CaNdNiTaO6 in P21 by r²SCAN+U, with HSE06's ε∞ -> highest Γ-point phonon frequency including LO–TO splitting 788 cm^-1